{"compound": "Sc2N", "space_group": "P63mc", "system": "+3.6% biaxial strain in the (11-20) plane", "method": "GGA-PBEsol", "remark": "without LO-TO splitting", "ω_max(Γ) [1/cm]": 466}